DFT results

| crystal | symmetry | case | method | remark | result |
|---|---|---|---|---|---|
| orthorhombic SrY2S4 | No. 62 | N replacing S, site 4c at 0.48 0.25 0.28, in the growth that favours it most | r2SCAN with HSE06 band edges | - | formation energy with Fermi level in mid gap 1.55 eV |
| triclinic C8H7CoN3O2S2 | No. 2 | (010) surface, outermost layer H (out of HN), subsurface H, S, half a plane of C, H (out of CH2), CHO (out of C3HO), 2 C (out of C3HO), N, CH (out of CH2), half a plane of C, H, N (out of HN) and CS, from the bulk band edges | HSE06 | - | electron affinity 3.09 eV |
| GaTeCl | Pnnm | Cl vacancy | r2SCAN+rVV10 with HSE06 band edges | - | transition level above valence band (+1/0) 1.40 eV; transition level below conduction band (+1/0) 1.62 eV; transition level above valence band (0/-1) 1.61 eV; transition level below conduction band (0/-1) 1.42 eV |
| monoclinic Li2HfO3 | No. 15 | native Li interstitial, in the growth that favours it most | r2SCAN with HSE06 band edges | further charges may be stable | formation energy with Fermi level in mid gap -0.52 eV |
| FeCo2Ge2 | Pmma | (100) surface, ending in half a plane of CoGe2 over FeCo | r²SCAN | - | tensile surface stress averaged over directions 0.5 N/m |
| monoclinic AlNbO4 | - | W replacing Nb | DD-RSH-CAM | - | transition level above valence band (+1/0) 3.99 eV; transition level below conduction band (+1/0) 2.24 eV |
| ThCr2Si2-type BaRu2As2 | - | (001) surface, outermost layer half a plane of Ba, subsurface As | r²SCAN | - | tensile surface stress averaged over directions 0.6 N/m |
| ferroelectric LiNbO3 | - | Al replacing Li | r2SCAN with HSE06 band edges | further charges may be stable | unpaired electrons (charge +2) 0.00; unpaired electrons (charge +1) 1 |
| Cs2WO4 | Pnma | (101) surface, ending in O over O, from the bulk band edges | HSE06 | - | ionization energy 7.77 eV |
| FeAs2 | Pnnm | (010) surface, ending in As over Fe, from the bulk band edges | HSE06 | - | ionization energy 5.84 eV |
| triclinic AuSeO3 | No. 2 | (001) surface, outermost layer half a plane of Au, subsurface O | r2SCAN+rVV10 | - | tensile surface stress averaged over directions 0.6 N/m |
| cubic LiBC4N4 | No. 215 | neutral C vacancy, C-rich | r²SCAN | - | change of net moment 0.0 μB |
| orthorhombic ordered Hg0.25Zn0.75Te | No. 31 | (010) surface, outermost layer HgZnTe, subsurface Te, from the bulk band edges | r2SCAN+rVV10 | - | ionization energy 5.25 eV |
| orthorhombic LaCrSe3 | No. 62 | (101) surface, outermost layer Se, subsurface La | r²SCAN | - | tensile surface stress averaged over directions 1.0 N/m |
| orthorhombic AuAsS | No. 29 | N replacing S, in the growth that favours it most | r2SCAN+rVV10 with HSE06 band edges | - | formation energy with Fermi level at valence band top (charge 0) 3.20 eV; formation energy with Fermi level at valence band top (charge -1) 3.51 eV |
| cubic ordered In0.125Ga0.875Sb | No. 216 | (100) surface, outermost layer half a plane of Ga, subsurface 4 Sb, from the bulk band edges | HSE06 | - | ionization energy 4.56 eV |
| ZrS2 | R-3m | Er on Zr's site, in the growth that favours it most | r2SCAN+rVV10 with HSE06 band edges | - | formation energy with Fermi level at valence band top (charge +1) 2.31 eV; formation energy with Fermi level at valence band top (charge 0) 1.77 eV; formation energy with Fermi level at valence band top (charge -1) 1.79 eV |
| monoclinic Rb2WO4 | No. 12 | Nb replacing W | r2SCAN with HSE06 band edges | further charges may be stable | transition level above valence band (0/-1) 2.56 eV; transition level below conduction band (0/-1) 3.61 eV |
| C20H24N2O14Rb2 | P-1 | (1-11) surface, ending in H (out of HO2) over O (out of HO), half a plane of H, HO, H (out of HO), 2 O (out of HO2) and H | r2SCAN+rVV10 | - | empty surface states below conduction bottom 0.11 eV; tensile surface stress averaged over directions 0.2 N/m |
| monoclinic SrV3O8 | No. 12 | (001) surface, outermost layer half a plane of Sr, subsurface O | r2SCAN+U | - | outer atoms move out from slab middle (Sr) -0.39 Å |
| monoclinic Cu2WO5 | No. 12 | (100) surface, outermost layer 2 O, subsurface Cu | r²SCAN | - | empty surface states below conduction bottom 0.52 eV; tensile surface stress averaged over directions 1.8 N/m |
| orthorhombic Mg2GeO4 | No. 74 | Al replacing Mg, site 4c at 0.25 0.25 0.25, in the growth that favours it most | r2SCAN with HSE06 band edges | further charges may be stable | formation energy with Fermi level in mid gap -1.01 eV |
| M'-LuTaO4 | No. 13 | Ti replacing Ta | r2SCAN with HSE06 band edges | - | emission width at 300 K (electron capture at charge 0) 0.67 eV |
| orthorhombic Sr3TeS2 | No. 71 | F replacing Te | DD-RSH-CAM | - | transition level above valence band (+1/0) 2.73 eV; transition level below conduction band (+1/0) 0.54 eV |
| Ba3V1.8Nb0.2O8 | No. 166 | chemically disordered alloy | r²SCAN | - | mean nearest neighbour distances (V–O) 1.71 Å; mean nearest neighbour distances (Nb–O) 1.84 Å |
| CaNb2O6 | C2/m | (001) surface, ending in half a plane of Ca over O, from the bulk band edges | r²SCAN | - | ionization energy 5.59 eV |
| orthorhombic Pb(OH)I | No. 62 | C replacing O | r2SCAN with HSE06 band edges | further charges may be stable | transition level above valence band (+4/+3) 0.20 eV; transition level below conduction band (+4/+3) 3.49 eV; transition level above valence band (+3/+2) 0.69 eV; transition level below conduction band (+3/+2) 2.99 eV; transition level above valence band (+2/+1) 1.54 eV; transition level below conduction band (+2/+1) 2.14 eV |
| orthorhombic Ba2In2O5 | - | O vacancy, site 8c at 0.01 0.75 0.25 | r2SCAN with HSE06 band edges | further charges may be stable | emission width at 300 K (hole capture at charge +1) 0.44 eV |
| tetragonal ScIn(AsO4)2 | No. 119 | (101) surface, outermost layer Sc, subsurface 2 O, from the bulk band edges | HSE06 | - | electron affinity 3.04 eV |
| Sr2SmSbO6 | P21/c | W on Sb's site | r2SCAN with HSE06 band edges | further charges may be stable | emission width at 300 K (hole capture at charge 0) 0.70 eV |
| monoclinic Ag3SbSe2S2 | No. 5 | N replacing Se, in the growth that favours it most | r2SCAN+rVV10 with HSE06 band edges | - | formation energy with Fermi level in mid gap 3.75 eV |
| tetragonal BaPdTe | No. 109 | H in an interstitial position | HSE06 | - | transition level above valence band (0/-1) 0.02 eV; transition level below conduction band (0/-1) 1.06 eV |